crystal & case & functional & remark & log10 of the equilibrium fractional coverage by the intact molecule at 250 °C, ignoring reactions \\
\hline
amorphous SiO2 with 4.1 OH per nm² & dichlorodimethylsilane adsorbed, 1.45 nm² cell, gas at 10 Pa & transition-state theory on rev-vdW-DF2//r2SCAN+rVV10 & not checked against measurements; one patch of a glass that a learned potential made; the slab has a lower form & -5.8 \\